We ran DFT-LDA on Ge4 Hf1 Ni2 Ti1 (P4mm, no. 99) and found that its DOS near EF (about ±0.2 eV) is 0.690 states/eV per atom.

When Ta3NbRh4In2 (Amm2) (+1.6% biaxial strain in the (010) plane) is calculated with OFR2, the DOS near EF (about ±0.2 eV) is 0.726 states/eV per atom.